Calculated properties

We ran HSE06 on r2SCAN geometries on an O atom (bonded to 1 Ga and 3 Zn; 3.44 Å from the defect) at an O vacancy (charge +2; the missing O was bonded to 1 Ga and 2 Zn; nearest metals Zn at 1.8 Å, Ga at 1.9 Å, Zn at 2.2 Å, Ga at 3.1 Å and Zn at 3.4 Å) in amorphous Ga-Zn oxide (Ga:Zn = 1:2) (remark: such values missed their lab check; a learned potential made the glass; includes a lasting rearrangement of the glass) and found that its ¹⁷O quadrupolar coupling constant C_Q is -2.56 MHz.